Calculated properties

## clean GaAs(110), reaction CBr4(g) → CBr3* + Br* (dissociative adsorption; CBr3 goes to the As atom and Br to the Ga atom) at two top atoms that face each other across a trough (bare Ga and bare As), 1.35 nm² cell
r²SCAN+rVV10 results
d_C-As (new bond, final state): 2.03 Å
d_Br-Ga (new bond, final state): 2.36 Å

## aqueous-phase Si-N cleavage by HF + HCl in Si(NH2)2(OH)-N(SiH3)2 (SiN cluster model), extra explicit H2O: 3, etchant: 1 mol/L, preassociated, mechanism: associative
r²SCAN-D4/SMD//B3LYP-D4 results
remark: this method missed its lab check
free energy of the pre-reaction complex with respect to the isolated reactants at 25 °C: -24.5 kJ mol⁻¹
free energy of TS1 (Si–F formation with H transfer) relative to the isolated reactants at 25 °C: -10.2 kJ mol⁻¹
G_rel of the 1st intermediate (adduct, T = 25 °C, referenced to separated reactants): -44.1 kJ mol⁻¹
Gibbs free energy of the second intermediate (adduct) relative to the separated reactants at 25 °C: -94.3 kJ mol⁻¹
free energy of the Si–O bond-forming transition state TS3 relative to the isolated reactants at 25 °C: -82.6 kJ mol⁻¹
G(INT3, adduct) − G(separated reactants) at 25 °C: -100.4 kJ mol⁻¹

## amorphous Ga-Zn oxide (Ga:Zn = 1:1), Ga atom (bonded to 4 O; 3.39 Å from the defect) at interstitial H (charge -1; as H on metal; nearest metals Zn at 1.6 Å, Zn at 1.8 Å, Ga at 2.8 Å, Zn at 2.9 Å and Zn at 2.9 Å)
LAK on r²SCAN geometries results
remark: such values missed their lab check; a learned potential made the glass; usually not the lowest form at this charge
⁷¹Ga C_Q: 11.9 MHz

## C-type scandium oxide, Sc-site Ca (CaSc), at the 8a Wyckoff position with 6 O nearest neighbours, average distance 2.12 Å
r²SCAN results
d_min(Ca–O), q = 0: 2.26 Å
off-center distance of the Ca dopant, charge state 0: 0.03 Å

## substitutional Sn at a site 4.4 Å below the Ru(10-11) surface
BEEF-vdW on rescaled rev-vdW-DF2 geometries results
remark: the same calculation in rev-vdW-DF2 missed its lab check on pure metals
substitutional defect formation energy with chemical potentials from solid α-Sn and solid Ru: 0.68 eV

## bare WC(0001), ending in W, ordered monolayer of the carboxylic acid C19H38O2 (R-COOH → RCOO* + ½ H2, R = octadecyl), 4.55 molecules per square nanometre, with 1 in the computational cell
rev-vdW-DF2 results
remark: not checked against measurements; a carboxylate has bent over, and binds through its carbon too
average reaction energy per adsorbate (uncoated surface and gas as reference, negative = favourable): -3.50 eV
area-normalized reaction energy with respect to the uncoated substrate and the vapor (negative values favorable): -15.9 eV/nm²

## ZrN [Fm-3m], Ar migration by the interstitial mechanism, at rest Ar takes a site of N and pushes that atom out
r²SCAN + harmonic transition-state theory results
remark: not checked against measurements; the small cell strains the interstitial, raising its energy; the small cell strains the saddle, raising its energy; one saddle of the network is mostly a move of host atoms, with an assumed prefactor; most of the impurity would be trapped at vacancies, so a measured diffusivity would be lower
log10 of the diffusion coefficient in m²/s at 100 °C: -30.4
log10 of the diffusion coefficient in m²/s at 400 °C: -20.0
log10 of the diffusion coefficient in m²/s at 800 °C: -15.2
activation energy for diffusion from the Arrhenius slope at 400 °C: 1.72 eV
log₁₀[D₀/(m² s⁻¹)] at 400 °C: -7.1

## InGaZnO4 [P2/m], vacancy of In next to interstitial H, with its cations ordered, on the In site with 6 O neighbours at a mean 2.19 Å, net spin 1 μB at charge -1 and 0 μB at charge -2
r²SCAN results
remark: from an extrapolated curve; such barriers missed their lab check, and real ones can be far lower
non-radiative electron-capture barrier by Marcus theory, starting from charge state -1: 0.36 eV
classical hole capture barrier at charge -2 from the configuration coordinate diagram: 0.00 eV
E_b (Marcus), hole capture, q = -2: 0.00 eV

## SiO2 on 4H-SiC(11-20), C atom (bonded to 4 Si at 1.88 Å; 3.1 Å from the defect's centre; 3.7 Å into the 4H-SiC from the interface) at a C vacancy (charge 0; 6.9 Å into the 4H-SiC from the interface) in a stack
HSE06 results
remark: one small model of the interface
IAO partial charge on C in the ground state: -1.05 e

## two H at a single O vacancy site in amorphous In Ga oxide with In and Ga in the atomic ratio 1:1
HISS results
remark: a learned potential made the glass; not checked against measurements
standard deviation of the minimum single-jump activation energy across sites (H hopping among metals, charge 0): 0.62 eV
SD across sites of the lowest single-hop E_a (2 M–H → M–H + OH, charge state 0): 0.09 eV

## P42/nmc-phase Hf0.5Zr0.5O2 whose cation sites are 6.25% Ba and whose O sites are 3.12% vacant, the vacancies compensating the dopant, ε_xx = ε_yy = 0% referred to the polar phase's (001) plane, this phase's own lowest-energy orientation, one SQS realization, Hf15Zr15Ba2O62
LDA results
remark: the same calculation in r2SCAN+rVV10 missed its lab check; the tetragonal cell is distorted, and is tetragonal only on average
⟨ε^S⟩, static relative permittivity: 27.1
out-of-plane static dielectric constant (constant strain, c axis in plane): 30.2
smallest principal value of ε_r^S (static): 24.0
middle eigenvalue of the static dielectric tensor at fixed strain: 27.3
largest principal static ε_r at constant strain: 30.2

## Ni_4 on F-terminated TiN(111), F filling every site of the next N layer, best structure from the search, no reaction with the substrate
RPBE results
remark: the same calculation in r2SCAN+rVV10 missed its lab check; rests on an intact structure that is metastable against reacting with the surface; a cluster changed between flat and heaped in this method; an idealized termination; the flat form isn't level
energy gain per atom on clustering of isolated adatoms (positive if clustering is favorable): 1.14 eV
detachment energy of one atom to an isolated adatom: 1.97 eV
E_form per atom (vs. bulk metal): 2.18 eV
cluster binding energy per atom with respect to atoms in vacuum (> 0 if bound): 1.95 eV
fragmentation energy, N → 2 + 2 atoms, both fragments adsorbed: 2.60 eV

## WO3 (amorphous), one H2 molecule, at the limiting aperture of a single model cell, centered 3.05 Å from the closest atom of the undeformed glass, with a nearest contact of 3.07 Å from diffusant H to network O
r²SCAN on r²SCAN+rVV10 geometries results
remark: not checked against measurements; a learned potential made the glass; its cells are open ones, with large voids; a lower path may be missing; the top is approximate, as no saddle converged
permeation activation energy E_P (maximum along the most favorable pathway through the glass, measured from the free gas): -0.01 eV

## HCOOH(a) → HCO(a) + OH(a) on Mo(321) precovered with 3.0 × 10¹⁴ (CH3)3CN/cm², 1.67 nm² surface supercell
harmonic transition-state theory on RPBE//rev-vdW-DF2 results
remark: the layer rearranges into a lower form than its reference; the layer has a lower arrangement that the search missed; counts from the reactant's rearranged layer; the top may be too high, as its layer is in a higher form than the reactant's; the search may have missed a lower arrangement of the layer
log10(k_f/s⁻¹) at 200 °C: 9.7
log10(k_f/s⁻¹) at 300 °C: 10.3
log10(k_f/s⁻¹) at 400 °C: 10.8

## missing silicon atom on the C11b WSi2(110) surface terminated by a mixed silicon–tungsten layer, bulk-truncated surface
r²SCAN results
remark: this method missed its lab check on pure metals' adatoms; this ideal face wouldn't be stable in equilibrium
migration barrier along [-110]: 0.73 eV
energy barrier to migration at right angles to [-110]: 0.73 eV

## (001) surface of anatase TiO2, initially clean, following adsorption of 10.9 HCl nm⁻², reaction HCl(g) → HCl(surface, split or whole), surface unit cell of 1.28 nm²
HSE06//r²SCAN+rVV10 results
remark: not checked against measurements; a rebuilt layer, which a real surface needn't reach; the starting surface has a lower form
average reaction energy from zero to this coverage: -0.79 eV
mean reaction energy between 7.0 nm⁻² and this coverage: -0.34 eV

## amorphous ternary oxide containing indium and zinc in a mole ratio of 1 to 1, Zn atom (bonded to 4 O at 1.91 to 2.01 Å), non-defective cell, melt-quench realization 5
r²SCAN with semicore states results
remark: such values missed their lab check; a learned potential made the glass; the sign means little, as η is near 1
⁶⁷Zn C_Q: 13.8 MHz

## bare (111) slab of bixbyite-phase In2O3, N atom (bonded to 2 C and Si, and to In of the surface; one of 2 alike) of intact adsorbed SiMe2(NMe2)2, adsorbed at a surface density of 0.56 × 10¹⁴ per cm²
r²SCAN ΔSCF on r²SCAN+rVV10 geometries results
remark: its lab check passed, but had no case like this
N 1s binding energy (referenced to the vacuum level of the adsorbate-free surface, calibrated to one measured line): 404.87 eV

## hydroxylated (-111) surface of monoclinic HfO2 with 2.3 terminal OH/nm² and 2.3 bridging OH/nm², those unreacted O-H bonds that were held in place (5 per cell) around the step O-MoO2Cl* + H2O → O-MoO2(OH)* + HCl (earlier: MoO2Cl2 binds at O-H and loses Cl as HCl), 1.3 nm² supercell
finite-field PBEsol results
remark: not checked against measurements; the product may have lower forms; each bond is taken as a local mode
integrated molar absorption coefficient summed over their IR stretching bands (after the step, field normal to the surface): 97 km/mol

## rhombohedral BaTiO3 [R3m], interstitial N
DD-RSH-CAM results
remark: a lower state may be missing; this method missed its lab check
most positive stable charge state: 5 e
lowest thermodynamically stable charge state: -1 e

## O_i close to the Si(111)–SiO2 boundary, 0.4 Å into the Si from interface 2, bonded to 2 Si at charge 0, Fermi level at the VBM of Si, against O2 molecules
HSE06 results
remark: one site in one model; not checked against measurements
defect formation energy in charge state 0: -3.55 eV

## aqueous-phase rupture of the Ge–N linkage in GeF3-NHGe(OH)3, a molecular model of surface-oxidised germanium nitride, by water alone, associative pathway in pure water, 3 extra explicit H2O
PBE0-D3(BJ)/SMD//B3LYP-D4 results
remark: this method missed its lab check; the change with temperature is unreliable
log₁₀(k_TST/s⁻¹) per bond (pure H₂O, 80 °C): 6.9
log₁₀(k_TST/s⁻¹) per bond (pure H₂O, 160 °C): 8.1

## hexacoordinate site on the (100) face of ScF3, reaction Sc(NMe2)2* + F* + HNMe2(g) → Sc(NMe2)3* + HF(g) at a top Sc atom (originally bonded to 6 F), surface unit cell of 1.62 nm²
HSE06-D3(BJ)//r²SCAN+rVV10 results
remark: not checked against measurements; a state may be metastable
reaction energy for uptake of the ligand: 2.17 eV

## α-cristobalite SiO2(101) with a single-silanol density of 4.9 nm⁻², reaction O-H* + Ti(OtBu)4 → O-Ti(OtBu)3* + tBuOH (first ligand exchange), 1.63 nm² surface cell
r²SCAN+rVV10 results
remark: not checked against measurements
energy change on reactant adsorption (adsorbed minus separated): -1.34 eV
ΔE from infinitely separated reactants to infinitely separated products: -1.09 eV
ΔE_rxn (separated reactants → separated products, best site found): -1.19 eV
reaction energy ΔE_r before product desorption, referenced to the separated reactants: -1.05 eV
E_des of the gas-phase product: -0.03 eV

## rutile SnO2 [P42/mnm], W on Sn's site, charge +1, spin 1/2, about D2h symmetry, nucleus: O with 3 Sn at 2.06 Å, 3.61 Å from the atom with the most spin, mean of 4 alike
DD-PBE0 on HSE06 geometries results
remark: sensitive to the k-mesh
Fermi contact hyperfine coupling a_iso of ¹⁷O: -1.08 MHz
¹⁷O anisotropic hfi parameter (A∥ − a)/2: 0.23 MHz
nuclear quadrupole coupling constant of ¹⁷O: 6.71 MHz
Voronoi spin population of the atom: 0.001 electrons

## diamond cubic silicon [Fd-3m], Cl interstitial (Cl_i), charge 0, spin 1/2, about C2 symmetry, nucleus: Si with 1 Cl at 2.17 Å and 3 Si at 2.31 to 2.37 Å, with the most spin, mean of 2 alike
r²SCAN on HSE06 geometries results
remark: the cell is far too small for this state; sensitive to the k-mesh; the isotropic part lacks core polarization
isotropic HFCC of ²⁹Si: -79.3 MHz
anisotropic ²⁹Si hyperfine constant b (A∥ = a + 2b): -7.55 MHz

## clean (110) surface of tungsten, surface W atom (bonded to 10 W, and to O and C of the adsorbate; 0.1 Å above the adsorbate-free surface's top heavy atom; one of 5 alike) beside the adsorbed product of the step W(CO)5* → W(CO)4* + CO* (earlier: W(CO)6 dissociates at its bond to CO), adsorbed at a surface density of 0.88 × 10¹⁴ per cm²
r²SCAN on r²SCAN+rVV10 geometries results
remark: the product may have lower forms
initial-state Bader charge of W (no core hole): 0.40 e
Bader charge on W in the core-hole state, including the charge of the hole: -0.17 e
max–min spread in initial-state W 4f7/2 chemical shifts among like atoms: 0.28 eV

## Ir(CH2CHCH2)3* + O* → Ir(CH2CHCH2)2(CH2CHCH)* + OH* on Ir(111) predosed to 7.4 O per nm², 1.61 nm² surface supercell
harmonic transition-state theory on optB88-vdW//rev-vdW-DF2 results
remark: the same calculation in rev-vdW-DF2 missed its lab check on clean surfaces' barriers; the barrier may be far too high, as the path may not begin at the reactant's lowest pose; may be too fast, as any rise to the separated fragments isn't counted
lg(k_f/s⁻¹) at 200 °C, site-normalised, unit coverages: -1.2
lg(k_f/s⁻¹) at 300 °C, site-normalised, unit coverages: 1.3
lg(k_f/s⁻¹) at 400 °C, site-normalised, unit coverages: 3.0

## P63mc GaN containing 1.2×10²¹ cm⁻³ of Cl_N substitutional defects (2.78% of N sites), regularly spaced neutral dopants, constrained to the pristine r2SCAN cell, no SO coupling
HSE06 on r²SCAN geometries results
remark: this method missed its lab check
calculated electron-induced band gap change in the pristine host (jellium model, equal carrier density): -0.230 eV
increase in the optical gap ΔE_g,opt (undoped host, equal electron density in jellium): 1.982 eV
optical effective mass for the same electron doping modelled by a uniform neutralising background instead of dopants: 0.557 mₑ
unscreened plasma frequency of the undoped host with the same number of electrons in a jellium background: 2.46 eV

## amorphous HfO2 on monolayer MoS2, O atom (bonded to 1 O at 1.46 Å and 3 Hf at 2.09 to 2.29 Å; 1.5 Å from the defect's centre; 2.4 Å into the amorphous HfO2 from the interface) at an O dangling bond (backed by three Hf) (charge +1; 1.5 Å into the amorphous HfO2 from the interface) in a stack
r²SCAN ΔSCF on HSE06+D3(BJ) geometries results
remark: atoms' shifts narrowly missed their lab check; one small model of the interface; the defect has rebonded away from its first site
E_B(O 1s, with defect) − E_B(O 1s, same atom without defect): 3.26 eV

## Al3Os2 [I4/mmm], free-standing 0.36 nm thick (101) film, 6 atomic layers, symmetric Al termination, as-cut d_12 = 0.59 Å to the subsurface Al layer
RPBE on rescaled r²SCAN geometries results
remark: this method missed its lab check on elements' work functions
WF: 3.55 eV

## H interstitial in amorphous In-Hf-Zn-O (In:Hf:Zn = 3:1:2), Fermi level at the conduction band minimum (CBM), statistics over 18 possible electron trap sites
DD-PBE0 results
remark: a learned potential made the glass; not checked against measurements
proportion of sites with a stable charge of +1: 72 %
proportion of sites with a stable charge of -1: 28 %